Simulation summary

Within PBE0-D3(BJ)//ωB97X-D3(BJ), the gas-phase ion-pair formation e⁻ + TiCpMe2 → TiMe2⁺ + Cp⁻ + e⁻ (remark: not checked against measurements) is found to have a thermodynamic threshold (T = 0 K) of 8.99 eV.

the reaction H2O + Si(OH)2(NHSiH3)(CH2SiH3) → SiH3(NH2) + Si(OH)3(CH2SiH3) in aqueous solution (in pure water, 1 M undissociated molecules, continuum solvation only) was studied in r2SCAN-D4/SMD//B3LYP-D4 (remark: checked against only a few measurements), where its G(products) − G(reactants) at 25 °C equals -40.1 kJ mol⁻¹.

the reaction 8 IrSi(s) + Si2H6(g) → 2 Ir4Si5(s) + 3 H2(g) was studied in optB88-vdW//rev-vdW-DF2 (remark: not checked against measurements), where its electronic reaction energy ΔEr equals -1.35 eV, its Gibbs reaction energy at 200 °C, all gases at 1 bar each equals -2.13 eV, its Gibbs reaction energy at 300 °C, all gases at 1 bar each equals -2.28 eV and its Gibbs reaction energy at 400 °C, all gases at 1 bar each equals -2.42 eV.

Within CCSD(T)//PBE0-D3(BJ), the gas-phase reaction In(thd) → In + thd (thd: 2,2,6,6-tetramethyl-3,5-heptanedionato) (remark: not checked against measurements; spin-orbit coupling is treated only roughly) is found to have a bond dissociation enthalpy, ΔH_298 of 382.8 kJ mol⁻¹.

Within optB88-vdW//r2SCAN+rVV10, the reaction Ru(tmm)(CO)3 → Ru(tmm)(CO)2* + CO* (Ru(tmm)(CO)3 = tricarbonyl(trimethylenemethane)ruthenium) at a full inhibitor layer of acetic acid (bound by AcOH → C2H3O2* + H*; 3.2 per nm²), less one molecule per cell, on clean C54-TiSi2(001) (1.57 nm² supercell) (remark: not checked against measurements; a spectator ligand has slipped on or left its metal; from a constrained structure, not a true saddle; the slab has a lower form) is found to have a transition-state energy relative to the separated reactants of -0.07 eV and a TS energy on the inhibited surface relative to that on the uninhibited surface, each at its best site of 2.12 eV.

Within PBE0-D3(BJ)//ωB97X-D3(BJ), the gas-phase dissociative electron attachment e⁻ + BMe2(NEt2) → BMe(NEt2)⁻ + CH3 (remark: not checked against measurements) is found to have a thermodynamic threshold (T = 0 K) of 4.47 eV.

the reaction CH2N* → HCN* + H* on Al/Rh-terminated RhAl(110) was studied in rev-vdW-DF2 (remark: this method missed its lab check), where its activation barrier relative to the adsorbed reactant equals 1.10 eV.

cubic HgPd (space group P2_13) (at the r2SCAN equilibrium geometry) was studied in LAK + Boltzmann transport with a constant mean free path (remark: the same calculation in r2SCAN missed its lab check), where its 295 K Hall concentration (unsigned, from the mean Hall coefficient) equals 3.51 ×10²² cm⁻³ and its Hall-effect mobility at 295 K per nm of carrier mean free path equals 1.33 cm² V⁻¹ s⁻¹.

Within DD-PBE0 on HSE06 geometries, Fe(Ti) in rutile TiO2 (charge 0, spin 2, about D2h symmetry, nucleus: Fe with 6 O at 1.87 to 2.06 Å, part of the defect and with the most spin) is found to have a spin density integrated over the atom's Voronoi cell of 3.406 electrons.

The etch step F(g) → F (on its neighbour Si), with the surface's Si-Si parted (the first reaction of F• near the Ge-Si back bond of (*Si)2GeF2; once the site has reacted with 1 F2; Ge in place of the reacting Si atom) on Si(100)-(2×1), with one F on each dimer atom (1.18 nm² cell) was studied in r2SCAN+rVV10 (remark: not checked against measurements), where its energy of reaction, separated reactants to product equals -3.23 eV.

the gas-phase reaction [Sr(NEtMe)2]2 → 2 Sr(NEtMe)2 was studied in ωB97M-V//PBE0-D3(BJ) (remark: not checked against measurements), where its ΔH_298K of dissociation equals 249.6 kJ mol⁻¹, its reaction Gibbs energy, ΔrG, at T = 298 K and p = 1 bar equals 190 kJ mol⁻¹, its reaction Gibbs energy, ΔrG, at T = 500 K and p = 1 bar equals 150 kJ mol⁻¹ and its reaction Gibbs energy, ΔrG, at T = 700 K and p = 1 bar equals 110 kJ mol⁻¹.

cubic AlRhLi2 (space group F-43m) (single-crystalline, (111) top surface, in-plane current with I ⟂ [10-1], specularity parameter p = 0 at all surfaces) was studied in r2SCAN + a Boltzmann size-effect model (remark: not checked against measurements; its bulk resistivity comes from a calculation that missed its lab check), where its electrical resistivity at T = 295 K for a square cross-section interconnect line with 5 nm width equals 25.4 uOhm cm, its electrical resistivity at T = 295 K for a square cross-section interconnect line with 10 nm width equals 16.2 uOhm cm and its electrical resistivity at T = 295 K for a square cross-section interconnect line with 20 nm width equals 11.6 uOhm cm.